DFT results

At the rev-vdW-DF2 level, the sublimation 2 BeCl2(s) → Be2Cl4(g) (framework structure, space group I41/acd, 16 formula units per primitive cell) (remark: this method missed its lab check on differences between like compounds) shows a ΔZPVE (solid → vapor) of -4.1 kJ/mol.